DFT results

formula & system & theory & remark & ε(0/-2) − E_VBM, a-SiO₂ [eV] & trap level (0/-2) below EC of a-SiO₂ [eV] \\
\hline
interstitial O at the interface between SiO₂ and Si₀.₇₅Ge₀.₂₅(001) strained to the Si lattice & in Si₀.₇₅Ge₀.₂₅, 0.8 Å from interface 2, bonds to 2 Si in charge state 0, to 2 Si in charge state -2 & HSE06 & one site in one model; one charge is only metastable; its rebonding leaves an atom further out short of a bond; this method missed its lab check & 6.76 & 0.71 \\